First-principles data

CuAl2-type AgIn2, Na_Ag defect, Na doping level: 25% by HSE12s → density of states within about 0.4 eV of the Fermi level 0.344 states/eV per atom
NbCrN (P4/nmm), (1 1 0) face, thickness t = 8.5 Å by r2SCAN → density of states within about 0.2 eV of the Fermi level 0.395 states/eV per atom
BaPdCuGa2 (P4/nmm), (110) surface, 6.5 Å film by LDA (remark: doubtful: it includes the strain energy of another functional's geometry) → surface energy 1.0 J/m²
lanthanum diselenide (LaSe2) (Pma2), P_Se defect (site 1 of 4), on 1 of 16 sublattice sites by r2SCAN → lattice constant a 8.410 Å, lattice constant b 4.240 Å, lattice constant c 8.771 Å, mean distance from the doped site to its 5 nearest neighbours 2.983 Å, change in volume per atom -0.873 %
Ti3MoC4 (I4/mmm), (1 0 0) face, thickness t = 6.4 Å by r2SCAN → mean distance to the nearest neighbour 2.102 Å, distance between the film's outermost nuclei 4.431 Å, shortest distance between two atoms 1.976 Å
Hf5Bi4 (I4/m), (0 0 1) face, thickness t = 3.8 Å by PBEsol → surface energy 1.3 J/m²
Ir2MnTe6 (C2/m) by PBEsol → density of states within about 0.2 eV of the Fermi level 0.455 states/eV per atom, spin polarisation near the Fermi level -35.36 %, shear modulus (Hill average) 48.83 GPa, Young's modulus (Hill average) 119.7 GPa, largest spin moment on one atom 2.058 μB, Poisson's ratio (Hill average) 0.226
SrZrPI (R3m), (11-20) face, thickness t = 8.1 Å by HSE12 (remark: doubtful) → calculated smallest direct gap 0.422 eV
LaRhIn (P-62m) by PBEsol → volume 22 Å³ per atom
La2PtZn3Ga4 (P-4m2), V_Zn^{0} defect (5-fold site), 40-atom supercell by HSE06 → density of states within about 0.4 eV of the Fermi level 0.385 states/eV per atom
Rh5Sn7 (I4mm), V_Rh^{0} defect (10-fold site), 36-atom supercell by r2SCAN → mean outward shift of the defect site's first shell of neighbours -0.014 Å, largest shift of a host atom 0.073 Å
Co2PdPtNi8 (C2/m) by PBEsol → magnetic moment 0.8 μB per atom